Computed values

α-cristobalite SiO2(101) with 4.9 single silanols per nm², C atom (in C2H6GaO3; bonded to 3 H and Ga) of the adsorbed product of the step O-GaMe2* + O3 → O-GaMe(OOOMe)* (earlier: GaMe3 binds at O-H and loses Me as CH4), coverage 0.61 per nm² by r²SCAN+rVV10 (remark: the product may have lower forms) => d(C–H) 1.09 angstrom, d(C–Ga) 1.92 angstrom, z − z(top heavy atom of the adsorbate-free surface) 2.3 angstrom